* TiPd2Al (space group P63/mmc): PET-OMAD-S (machine-learned potential) elastic modulus C$_{44}$ 30.05 GPa, ν$_H$ 0.358, longitudinal sound velocity v$_l$ (polycrystalline) 5.367 km s⁻¹, shear sound speed (polycrystalline) 2.520 km s⁻¹, Debye temperature (elastic) 338.4 K
* Rh$_4$NiPtZn$_6$ (space group #139): MACE-MPA-0 (machine-learned potential) elastic modulus C$_{44}$ 91.84 GPa, ν$_H$ 0.325, longitudinal sound velocity v$_l$ (polycrystalline) 4.738 km s⁻¹, shear sound speed (polycrystalline) 2.413 km s⁻¹, Debye temperature (elastic) 336.4 K
* Sn$_4$HgSe$_5$ (space group #139): PET-OMat-S (machine-learned potential) elastic modulus C$_{44}$ 8.42 GPa, ν$_H$ 0.323, longitudinal sound velocity v$_l$ (polycrystalline) 3.245 km s⁻¹, shear sound speed (polycrystalline) 1.661 km s⁻¹, Debye temperature (elastic) 184.1 K
* ScAl$_2$B$_6$ (space group #191): MACE-MPA-0 (machine-learned potential) elastic modulus C$_{44}$ 72.53 GPa, ν$_H$ 0.272, longitudinal sound velocity v$_l$ (polycrystalline) 10.18 km s⁻¹, shear sound speed (polycrystalline) 5.695 km s⁻¹, Debye temperature (elastic) 915.2 K
* Ba$_4$Pd$_4$Li$_3$AuZn$_4$ (space group #160): PET-OMat-S (machine-learned potential) elastic modulus C$_{44}$ 9.38 GPa, ν$_H$ 0.334, longitudinal sound velocity v$_l$ (polycrystalline) 3.053 km s⁻¹, shear sound speed (polycrystalline) 1.526 km s⁻¹, Debye temperature (elastic) 173.8 K
* Cs$_2$CeBr$_6$ (space group #164): PET-OMat-S (machine-learned potential) elastic modulus C$_{44}$ 1.17 GPa, ν$_H$ 0.326
* Lu$_2$O (space group #164): SevenNet-l3i5 (machine-learned potential) elastic modulus C$_{44}$ 45.99 GPa, ν$_H$ 0.260, longitudinal sound velocity v$_l$ (polycrystalline) 3.241 km s⁻¹, shear sound speed (polycrystalline) 1.845 km s⁻¹, Debye temperature (elastic) 237.9 K
* ScCr$_2$AlO$_6$ (space group #146): rigid-ion Morse (force field) elastic modulus C$_{44}$ 119.9 GPa, ν$_H$ 0.295, longitudinal sound velocity v$_l$ (polycrystalline) 9.290 km s⁻¹, shear sound speed (polycrystalline) 5.007 km s⁻¹, Debye temperature (elastic) 773.9 K
* Nb$_5$Ru (space group #123): MACE-MPA-0 (machine-learned potential) elastic modulus C$_{44}$ 28.02 GPa, ν$_H$ 0.403, longitudinal sound velocity v$_l$ (polycrystalline) 5.506 km s⁻¹, shear sound speed (polycrystalline) 2.218 km s⁻¹, Debye temperature (elastic) 288.7 K
* Ti$_3$Ru$_5$Al$_2$ (space group #123): SevenNet-0 (machine-learned potential) elastic modulus C$_{44}$ 64.20 GPa, ν$_H$ 0.362, longitudinal sound velocity v$_l$ (polycrystalline) 6.055 km s⁻¹, shear sound speed (polycrystalline) 2.814 km s⁻¹, Debye temperature (elastic) 389.4 K
* HfZrTi$_2$Pd$_4$Cu$_4$Ga$_4$ (space group #121): PET-OMat-S (machine-learned potential) elastic modulus C$_{44}$ 41.56 GPa, ν$_H$ 0.428
* BAl$_4$P$_4$As (space group #82): GFN1-xTB (tight binding) elastic modulus C$_{44}$ 54.32 GPa, ν$_H$ 0.276, empirical Vickers hardness estimate 6.383 GPa, longitudinal sound velocity v$_l$ (polycrystalline) 7.058 km s⁻¹, shear sound speed (polycrystalline) 3.927 km s⁻¹, Debye temperature (elastic) 485.9 K
* Sr$_2$HfPt$_4$Ga$_3$ (space group #115): SevenNet-l3i5 (machine-learned potential) elastic modulus C$_{44}$ 22.84 GPa, ν$_H$ 0.407, longitudinal sound velocity v$_l$ (polycrystalline) 3.404 km s⁻¹, shear sound speed (polycrystalline) 1.347 km s⁻¹, Debye temperature (elastic) 165.1 K
* Cu$_2$AuAl (space group #123), constrained to the Pd$_2$AuAl lattice: SOGGA elastic modulus C$_{44}$ 57.44 GPa
* LaAgAsF (space group #129): PET-MAD-S 1.6 (machine-learned potential) elastic modulus C$_{44}$ 44.17 GPa, ν$_H$ 0.300, longitudinal sound velocity v$_l$ (polycrystalline) 4.215 km s⁻¹, shear sound speed (polycrystalline) 2.252 km s⁻¹, Debye temperature (elastic) 279.6 K
* Li$_6$AsSb (space group #187): PET-OMat-S+D3(BJ) (machine-learned potential) elastic modulus C$_{44}$ 21.21 GPa, ν$_H$ 0.153, longitudinal sound velocity v$_l$ (polycrystalline) 5.114 km s⁻¹, shear sound speed (polycrystalline) 3.272 km s⁻¹, Debye temperature (elastic) 420.4 K